Computed values

LDA (VWN) gives NbAgCo4 (F-43m) (remark: doubtful) a magnetic moment per atom of 0.44 μB per atom.
optB88-vdW gives hexagonal Ti₃Rh₂CoAl₃ (No. 189) a magnetic moment per atom of 0.05 μB per atom.
PBEsol gives cubic MnF₃ (No. 221) a magnetic moment per atom of 1.00 μB per atom.
HSE06 gives rhombohedral CaNi₄O₈ (No. 166) (+1.5% biaxial strain in the (0001) plane) a magnetic moment per atom of 0.15 μB per atom.
HSE06 gives tetragonal VCo₃Al₂ (No. 123) (+1.2% uniaxial strain along [001]) a magnetic moment per atom of 0.48 μB per atom.
HSEsol predicts that hexagonal MnNbAl (No. 194) (on the lattice of TiNbAl) has a magnetic moment per atom of 0.92 μB per atom.
HSE06 gives monoclinic LiLu₂RuO₆ (No. 14) (-1.6% uniaxial strain along [010]) a magnetic moment per atom of 0.30 μB per atom.
HSE06 gives tetragonal Mn₂InGe (No. 107) (remark: doubtful: it relaxed to a cell whose proportions differ from the given one's by over 8%) a magnetic moment per atom of 2.04 μB per atom.